## orthorhombic Th2RbSe6 in Immm, orthorhombic
r2SCAN+rVV10 results
flat-surface solar absorptance: 68 %
plasmonic figure of merit −ε′/ε″ at 633 nm: 0.00
R at 633 nm: 24 %
visible light transmittance of a film 200 nm thick: 25 %
polarization-dependent reflectance difference (633 nm): 11 points

## MgPtGe in Pnma
r2SCAN results
flat-surface solar absorptance: 30 %
plasmonic figure of merit −ε′/ε″ at 633 nm: 1.07
R at 633 nm: 72 %
visible light transmittance of a film 10 nm thick: 38 %
polarization-dependent reflectance difference (633 nm): 16 points

## orthorhombic PdCa3Sr in Aem2, orthorhombic
r2SCAN results
flat-surface solar absorptance: 32 %
plasmonic figure of merit −ε′/ε″ at 633 nm: 1.59
R at 633 nm: 73 %
visible light transmittance of a film 10 nm thick: 60 %
polarization-dependent reflectance difference (633 nm): 3 points
⟨ε2^inter⟩ (λ = 800–2500 nm): 36.8

## tetragonal SnPd6Po2 in I4mm, tetragonal
r2SCAN results
flat-surface solar absorptance: 36 %
plasmonic figure of merit −ε′/ε″ at 633 nm: 0.42
R at 633 nm: 63 %
visible light transmittance of a film 10 nm thick: 26 %

## tetragonal Sn4IrSc in P4/nbm, tetragonal
r2SCAN results
flat-surface solar absorptance: 45 %
plasmonic figure of merit −ε′/ε″ at 633 nm: 0.00
R at 633 nm: 50 %
visible light transmittance of a film 10 nm thick: 22 %
polarization-dependent reflectance difference (633 nm): 8 points
⟨ε2^inter⟩ (λ = 800–2500 nm): 37.6

## trigonal ZrPbCl2 in P-3m1, trigonal
r2SCAN+rVV10 results
flat-surface solar absorptance: 52 %
plasmonic figure of merit −ε′/ε″ at 1550 nm: 0.00
R at 1550 nm: 40 %
polarization-dependent reflectance difference (1550 nm): 22 points

## cubic Au2MgLi in Fm-3m, cubic
r2SCAN results
flat-surface solar absorptance: 16 %
plasmonic figure of merit −ε′/ε″ at 633 nm: 1.67
R at 633 nm: 84 %
visible light transmittance of a film 10 nm thick: 24 %
polarization-dependent reflectance difference (633 nm): 0 points
ratio of the second-largest to the largest principal plasma energy: 1

## hexagonal ordered Na0.5Li1.5Hg in P6/mmm, hexagonal
r2SCAN results
flat-surface solar absorptance: 24 %
plasmonic figure of merit −ε′/ε″ at 555 nm: 1.91
R at 555 nm: 73 %
visible light transmittance of a film 10 nm thick: 55 %
polarization-dependent reflectance difference (555 nm): 22 points
ratio of the second-largest to the largest principal plasma energy: 0.80

## Pd2SnTe3Se3 in R3
r2SCAN+rVV10 results
flat-surface solar absorptance: 33 %
plasmonic figure of merit −ε′/ε″ at 633 nm: 0.47
R at 633 nm: 69 %
visible light transmittance of a film 10 nm thick: 18 %
polarization-dependent reflectance difference (633 nm): 2 points
⟨ε2^inter⟩ (λ = 800–2500 nm): 53.9

## rhombohedral Zr2B in R-3m, rhombohedral
r2SCAN results
flat-surface solar absorptance: 41 %
plasmonic figure of merit −ε′/ε″ at 633 nm: 0.10
R at 633 nm: 61 %
polarization-dependent reflectance difference (633 nm): 10 points
ratio of the second-largest to the largest principal plasma energy: 1

## rhombohedral Lu3N2 in R-3m, rhombohedral
r2SCAN results
flat-surface solar absorptance: 62 %
plasmonic figure of merit −ε′/ε″ at 633 nm: 0.00
R at 633 nm: 35 %
visible light transmittance of a film 10 nm thick: 58 %

## tetragonal NbTaS in P4/nmm, tetragonal
r2SCAN+rVV10 results
flat-surface solar absorptance: 41 %
plasmonic figure of merit −ε′/ε″ at 633 nm: 0.19
R at 633 nm: 57 %

## trigonal Zn8BN in P3m1, trigonal
r2SCAN results
flat-surface solar absorptance: 30 %
plasmonic figure of merit −ε′/ε″ at 532 nm: 0.17
R at 532 nm: 62 %
visible light transmittance of a film 10 nm thick: 25 %
polarization-dependent reflectance difference (532 nm): 9 points
ratio of the second-largest to the largest principal plasma energy: 1

## cubic Pt6VSc in Fm-3m, cubic
r2SCAN results
flat-surface solar absorptance: 39 %
plasmonic figure of merit −ε′/ε″ at 633 nm: 0.00
R at 633 nm: 57 %
visible light transmittance of a film 10 nm thick: 13 %

## cubic Zn3Ni in Fm-3m, cubic
r2SCAN results
flat-surface solar absorptance: 32 %
plasmonic figure of merit −ε′/ε″ at 633 nm: 0.31
R at 633 nm: 45 %
visible light transmittance of a film 10 nm thick: 41 %
polarization-dependent reflectance difference (633 nm): 0 points
⟨ε2^inter⟩ (λ = 800–2500 nm): 4.8

## hexagonal Sc2LuTe3 in P6_3/mmc, hexagonal
r2SCAN results
flat-surface solar absorptance: 49 %
plasmonic figure of merit −ε′/ε″ at 633 nm: 0.62
R at 633 nm: 46 %
luminous transmittance T_lum at a film thickness of 10 nm: 72 %

## Y3Mg3Pt4Au2 in P-3m1
r2SCAN results
flat-surface solar absorptance: 24 %
plasmonic figure of merit −ε′/ε″ at 633 nm: 1.43
R at 633 nm: 73 %
visible light transmittance of a film 10 nm thick: 49 %
polarization-dependent reflectance difference (633 nm): 0 points
ratio of the second-largest to the largest principal plasma energy: 1

## orthorhombic AuLiNa2 in Cmme, orthorhombic
r2SCAN results
flat-surface solar absorptance: 18 %
plasmonic figure of merit −ε′/ε″ at 555 nm: 3.38
R at 555 nm: 84 %
visible light transmittance of a film 10 nm thick: 66 %
polarization-dependent reflectance difference (555 nm): 17 points

## tetragonal GaPd5As in P4/mmm, tetragonal
r2SCAN results
flat-surface solar absorptance: 36 %
plasmonic figure of merit −ε′/ε″ at 633 nm: 0.30
R at 633 nm: 67 %
visible light transmittance of a film 10 nm thick: 18 %
polarization-dependent reflectance difference (633 nm): 1 points
ratio of the second-largest to the largest principal plasma energy: 0.89

## hexagonal Ni3Sc2Si in P6_3/mmc, hexagonal
r2SCAN results
flat-surface solar absorptance: 40 %
plasmonic figure of merit −ε′/ε″ at 633 nm: 0.02
R at 633 nm: 55 %
visible light transmittance of a film 10 nm thick: 21 %
polarization-dependent reflectance difference (633 nm): 2 points
⟨ε2^inter⟩ (λ = 800–2500 nm): 42.0

## RaZnSbP in P4/nmm
r2SCAN+rVV10 results
flat-surface solar absorptance: 53 %
plasmonic figure of merit −ε′/ε″ at 633 nm: 0.00
R at 633 nm: 35 %

## SrSnP in P4/nmm
r2SCAN results
flat-surface solar absorptance: 56 %
plasmonic figure of merit −ε′/ε″ at 800 nm: 0.00
R at 800 nm: 48 %
visible light transmittance of a film 10 nm thick: 43 %
polarization-dependent reflectance difference (800 nm): 22 points
ratio of the second-largest to the largest principal plasma energy: 1

## tetragonal Ir2BaP2 in I4/mmm, tetragonal
r2SCAN results
flat-surface solar absorptance: 56 %
plasmonic figure of merit −ε′/ε″ at 800 nm: 0.00
R at 800 nm: 41 %
visible light transmittance of a film 10 nm thick: 40 %
polarization-dependent reflectance difference (800 nm): 2 points
ratio of the second-largest to the largest principal plasma energy: 1

## cubic PtLi2Ge in F-43m, cubic
r2SCAN results
flat-surface solar absorptance: 22 %
plasmonic figure of merit −ε′/ε″ at 633 nm: 3.87
R at 633 nm: 88 %
visible light transmittance of a film 10 nm thick: 63 %
polarization-dependent reflectance difference (633 nm): 0 points
ratio of the second-largest to the largest principal plasma energy: 1

## SrMg2 in Fd-3m
r2SCAN results
flat-surface solar absorptance: 23 %
plasmonic figure of merit −ε′/ε″ at 633 nm: 2.15
R at 633 nm: 81 %
visible light transmittance of a film 10 nm thick: 53 %
polarization-dependent reflectance difference (633 nm): 0 points

## NaCaAl4 in F-43m
r2SCAN results
flat-surface solar absorptance: 29 %
plasmonic figure of merit −ε′/ε″ at 633 nm: 0.93
R at 633 nm: 69 %
visible light transmittance of a film 10 nm thick: 34 %
polarization-dependent reflectance difference (633 nm): 0 points
ratio of the second-largest to the largest principal plasma energy: 1

## orthorhombic Al4Sr3Ge4 in Immm, orthorhombic
r2SCAN results
flat-surface solar absorptance: 46 %
plasmonic figure of merit −ε′/ε″ at 300 nm: 0.38
R at 300 nm: 53 %
visible light transmittance of a film 10 nm thick: 31 %
polarization-dependent reflectance difference (300 nm): 20 points

## orthorhombic AuMg2Ca in Cmcm, orthorhombic
r2SCAN results
flat-surface solar absorptance: 27 %
plasmonic figure of merit −ε′/ε″ at 350 nm: 1.85
R at 350 nm: 70 %
visible light transmittance of a film 10 nm thick: 35 %
polarization-dependent reflectance difference (350 nm): 11 points
ratio of the second-largest to the largest principal plasma energy: 0.95

## Hf2SnN3 in R-3m
r2SCAN+rVV10 results
flat-surface solar absorptance: 57 %
plasmonic figure of merit −ε′/ε″ at 633 nm: 0.00
R at 633 nm: 26 %

## hexagonal AuCs in P6_3/mmc, hexagonal
r2SCAN+rVV10 results
flat-surface solar absorptance: 63 %
plasmonic figure of merit −ε′/ε″ at 1064 nm: 1.10
R at 1064 nm: 48 %
visible light transmittance of a film 10 nm thick: 75 %
polarization-dependent reflectance difference (1064 nm): 67 points

## orthorhombic CrB4 in Pnnm, orthorhombic
r2SCAN results
flat-surface solar absorptance: 53 %
plasmonic figure of merit −ε′/ε″ at 633 nm: 0.00
R at 633 nm: 46 %
polarization-dependent reflectance difference (633 nm): 13 points
ratio of the second-largest to the largest principal plasma energy: 0.81

## hexagonal ordered Mg0.75Zn0.25 in P6_3/mmc, hexagonal
r2SCAN results
flat-surface solar absorptance: 15 %
plasmonic figure of merit −ε′/ε″ at 300 nm: 5.03
R at 300 nm: 88 %
visible light transmittance of a film 10 nm thick: 15 %